Compound; Symmetry; Theory; Result
Sr₂AmO₄; Pbam, #55; r2SCAN shifted to the HSE06 gap; "onset of direct absorption at 1 per μm 3.40 eV; calculated onset above band gap 0.60 eV; onset of direct absorption at 10 per μm 5.04 eV; direct absorption at 589 nm 0.00 per μm; efficiency of an ideal solar cell 0.5 μm thick by direct absorption 1.7 %"
Cs₂KAt₃; P-3m1, #164; r2SCAN+rVV10; "electrons per atom (filled shells, Cs 5p) 6.0; band centre from the valence band top (filled shells, Cs 5p) -7.28 eV; electrons per atom (filled shells, K 3p) 6.0; band centre from the valence band top (filled shells, K 3p) -12.62 eV; electrons per atom (filled shells, At 6p) 5.7; band centre from the valence band top (filled shells, At 6p) -0.47 eV"
Sr4LaCo5O15; C2; r2SCAN+U; "nearest neighbours (Co–O) 1.77 Å; nearest neighbours (La–O) 2.60 Å; nearest neighbours (Sr–O) 2.65 Å"
Rb₂Mg₂HF₅; P4/mmm, #123; DFT-r2SCAN; "mean Bader basin volume (Rb) 21.3 Å³; mean Bader basin volume (Mg) 4.9 Å³; mean Bader basin volume (H) 12.1 Å³; mean Bader basin volume (F) 14.0 Å³"